Simulation summary

1. trigonal Mo2SSe2Te in P3m1, No. 156, -0.75% biaxial strain in the (0001) plane: PBEsol average electron effective mass 0.53 m_e